Calculated properties

Crystal & System & Functional & Remark & Result \\
\hline
w-aluminum nitride & Co substituting for Al, charge +1, spin 5/2, about C3v symmetry, nucleus: Al with 4 N at 1.88 to 1.94 Å, 3.1 Å from the atom with the most spin, mean of 3 alike & DD-PBE0 on HSE06 geometries & - & quadrupole coupling constant C$_{Q}$(²⁷Al) 6.42 MHz; spin-up minus spin-down electron count in the atom's Voronoi cell 0.012 electrons \\
the reaction Ru(dmpd)2* + O* → Ru(dmpd)* + CH3C(CH2)CHC(CH3)CH2O* on Ru(0001) precovered with 5.0 O per nm² & 1.59 nm² cell, dmpd: 2,4-dimethylpentadienyl & harmonic transition-state theory on optB88-vdW//rev-vdW-DF2 & the same calculation in rev-vdW-DF2 missed its lab check on clean surfaces' barriers; the barrier may be far too high, as the path may not begin at the reactant's lowest pose; the path may rise further; only an estimate, as no saddle converged; may be too fast, as any rise to the separated fragments isn't counted & log10 of the forward rate constant in s⁻¹ at 200 °C, per site at unit coverages 3.7; log10 of the forward rate constant in s⁻¹ at 300 °C, per site at unit coverages 5.7; log10 of the forward rate constant in s⁻¹ at 400 °C, per site at unit coverages 7.0 \\
amorphous In-Zn oxide (In:Zn = 1:1) & nearest metal to an H on metal at an O vacancy holding two H (charge 0) & HSE06 ΔSCF on r2SCAN geometries & not checked against measurements; a learned potential made the glass; some sites aren't minima in HSE06; some sites include a lasting rearrangement of the glass & Zn 2p BE shift vs. the defect-free film's Zn mean (highest of 5 sites occupied by Zn) 0.32 eV; site-to-site variation (1σ) in the Zn 2p core-level shift across the 5 sites where the atom in question is Zn 0.22 eV \\
pristine iridium (111) substrate & Ti atom (in Cl3Ti; bonded to 3 Cl, and to 3 Ir of the surface) of the adsorbed product of the step TiCl4 → TiCl3* + Cl*, areal coverage of 0.98 per square nanometer & PBEsol ΔSCF on r2SCAN+rVV10 geometries & its lab check passed, but had no case like this; its calibration, in a metal, may not carry over; the product may have lower forms; less sure for a transition metal in a compound & binding energy of the Ti 2p3/2 photoemission line (zero at the Fermi level, calibrated using one measured line) 455.06 eV \\